First-principles data

We ran optB88-vdW on AlGaAg2Y(1 0 0) (P4/nmm) (d_slab = 6.2 Å) and found that its computed bandgap energy is 0.0 eV. We ran PBEsol on GaBa4(1 0 1) (I4/m) (d_slab = 11.6 Å) and found that its surface formation energy is 0.5 J/m². When Hg3STe2(0 1 0) (Cmc2_1) (d_slab = 3.8 Å) is calculated with PET-OMAD-S (machine-learned potential), the surface formation energy is 0.1 J/m². We ran PBEsol on GaCuZr (Imm2) and found that its density of states N(E) averaged over approximately E_F ± 0.4 eV is 0.641 states/eV per atom. When Ru3Cr(11-20) (P-6m2) (d_slab = 6.7 Å) is calculated with HSE06, the computed bandgap energy is 0.0 eV. We ran HSE06 on the (11-20) surface of FePt2 (P63/mmc) (8.6 Å film) and found that its density of states N(E) averaged over approximately E_F ± 0.2 eV is 0.431 states/eV per atom and its maximum atom-resolved spin moment is 3.685 Bohr magnetons. When a two-dimensional crystal of ordered HfS1.5Te0.5 (Pm) (layer count 1) is calculated with LDA (remark: doubtful: it includes the strain energy of another functional's geometry), the E_f is -1.4 eV per atom. When Cu2ScYO2TeSe (Imm2) is calculated with r²SCAN, the electron effective mass is 1.28 m_0. We ran r²SCAN on SnAgBa(1 0 0) (P4/nmm) (d_slab = 12.2 Å) (remark: doubtful) and found that its density of states N(E) averaged over approximately E_F ± 0.2 eV is 0.479 states/eV per atom. When a slab model of the (001) surface of Ni5GeAs2 (approximately 11 Å thick, indexed in the ordered unit cell, with Sb on the outermost As sites) is calculated with LDA, the electron work function is 4.7 eV. When Ni5Al (P-62m) is calculated with r2SCAN+rVV10, the density of states N(E) averaged over approximately E_F ± 0.2 eV is 1.088 states/eV per atom, the degree of spin polarisation around E_F is -58.18 % and the maximum atom-resolved spin moment is 0.518 Bohr magnetons. We ran r²SCAN on the (100) surface of TlCuF3 (I4/mcm) (8.9 Å film) and found that its surface formation energy is 0.3 J/m². When AuRh2Y4 (R-3m) is calculated with PBEsol, the density of states N(E) averaged over approximately E_F ± 0.2 eV is 0.671 states/eV per atom, the shear modulus (VRH average) is 30.33 GPa, the modulus of elasticity (Hill average) is 81.82 GPa, the C11 is 126.5 GPa, the C12 is 75.60 GPa and the C13 is 71.36 GPa. We ran HSE06 on the (100) surface of RbCaCl3 (P4/mbm) (3.7 Å film) and found that its computed bandgap energy is 5.6 eV. When Zn3AuCa(1 1 0) (Cmcm) (d_slab = 5.1 Å) is calculated with HSE06 (remark: doubtful: it includes the strain energy of another functional's geometry), the surface formation energy is 0.7 J/m². We ran optPBE-vdW on GaIr2Ti(1 0 0) (I4/mmm) (d_slab = 8.1 Å) (remark: doubtful: it includes the strain energy of another functional's geometry) and found that its surface formation energy is 2.4 J/m².